Simulation summary

Nb5Ga2Sb [I4/mcm], neutral vacant niobium site (VNb) (4-fold site), 32-atom cell / r²SCAN / density of states within about 0.4 eV of the Fermi level 0.456 states/eV per atom
Hf3Zr3TiN8 [R-3m], neutral zirconium-on-hafnium antisite defect (ZrHf), 30-atom cell / r²SCAN+SOC / density of states within about 0.4 eV of the Fermi level 0.234 states/eV per atom
Nb3Au2 [I4/mmm], cobalt on the gold site (CoAu), 10% Co / r²SCAN+rVV10 / density of states within about 0.4 eV of the Fermi level 0.685 states/eV per atom
VSn2PtSe8 [P2/m], chlorine on the selenium site (Cl_Se) (next to 1 Pt and 2 Sn), 1 in 16 / r²SCAN+D3(BJ) / density of states within about 0.4 eV of the Fermi level 0.332 states/eV per atom / spin polarisation near the Fermi level 45.79 % / net spin moment of the cell 3.422 μB / largest spin moment on one atom 1.768 μB
Sc8Si3Te4Se [R-3m], neutral silicon self-interstitial (Si_i), 32-atom cell / GGA-PBEsol / density of states within about 0.4 eV of the Fermi level 0.421 states/eV per atom
Y2CoPtC [P4/mmm], Zn substituting for Co, 1 in 6 / MS0 / density of states within about 0.4 eV of the Fermi level 0.483 states/eV per atom
ScPdAg [Cmcm] / optB88-vdW / density of states within about 0.4 eV of the Fermi level 0.496 states/eV per atom
Sc3Cu4Sn2 [P31m], iron on the copper site (FeCu) (9-fold site), 1 in 12 / WC / density of states within about 0.4 eV of the Fermi level 0.668 states/eV per atom / spin polarisation near the Fermi level -11.49 % / net spin moment of the cell 3.055 μB / largest spin moment on one atom 2.580 μB
SrAu4Zn6 [P-6m2], neutral zinc-on-gold antisite defect (ZnAu) (8-fold site), 33-atom cell / GGA-PBEsol / density of states within about 0.4 eV of the Fermi level 0.367 states/eV per atom
Ca2MgPt4Al3 [P-4m2], lead on the magnesium site (PbMg), 1 in 4 / AM05 / density of states within about 0.4 eV of the Fermi level 0.483 states/eV per atom
Sc2Se [P-3m1], P substituting for Se, 1 in 9 / WC / density of states within about 0.4 eV of the Fermi level 1.156 states/eV per atom
Cd3Y4Ag [P4/mmm] / r²SCAN / density of states within about 0.4 eV of the Fermi level 0.766 states/eV per atom
IrRh2Ni2Al5 [R3m] / OFR2 / density of states within about 0.4 eV of the Fermi level 0.416 states/eV per atom
Sr2AuAl [R3m], neutral Al-on-Au antisite, 52-atom cell / r²SCAN+SOC / density of states within about 0.4 eV of the Fermi level 0.771 states/eV per atom
LaSc5Al4 [P4/mmm] / r²SCAN+SOC / density of states within about 0.4 eV of the Fermi level 0.626 states/eV per atom
Ir7Si [Fm-3m], neutral boron interstitial defect (B_i), 32-atom cell / r²SCAN / density of states within about 0.4 eV of the Fermi level 0.660 states/eV per atom
TaSi2 [P3_112], tungsten on the silicon site (WSi), 1 in 18 / HISS+SOC / density of states within about 0.4 eV of the Fermi level 0.246 states/eV per atom
Nb2C [Pnma], Sc substituting for Nb (site 2 of 2), 1 in 16 / HSEsol+SOC / density of states within about 0.4 eV of the Fermi level 0.350 states/eV per atom
Mg2YAg [Cmcm], neutral B interstitial, 32-atom cell / OFR2 / density of states within about 0.4 eV of the Fermi level 0.608 states/eV per atom
V5B2Ge [I4/mcm] / HSE / density of states within about 0.4 eV of the Fermi level 0.322 states/eV per atom
BaAu11Zn [P-1], neutral nitrogen interstitial defect (N_i), 26-atom cell / r²SCAN / density of states within about 0.4 eV of the Fermi level 0.280 states/eV per atom
Ta10Ge7 [P-31m] / GGA-PBEsol / density of states within about 0.4 eV of the Fermi level 0.464 states/eV per atom
SnGe3Si [R3m], P substituting for Sn (site 1 of 2), 1 in 6 / r²SCAN / density of states within about 0.4 eV of the Fermi level 0.155 states/eV per atom
ZrNb2WS8 [Pmm2] / TASK / density of states within about 0.4 eV of the Fermi level 0.451 states/eV per atom